DFT results

cadmium mercury zinc telluride (Cd3HgZn2Te6) (space group P3m1) by GLLB-SC => effective mass of electrons 0.06 m_e
intermetallic YScTi (space group I4mm) by PBEsol => Debye temperature from elastic constants 298.5 K
intermetallic TiIr (space group Cmmm) by MS2 => near-Fermi-level density of states (DOS, window half-width ≈ 0.2 eV) 0.647 states/eV per atom, ⟨vF⟩ 3.634 10⁵ m/s
In3BN2P2 (space group P-4m2) by BEEF-vdW => near-Fermi-level density of states (DOS, window half-width ≈ 0.2 eV) 0.118 states/eV per atom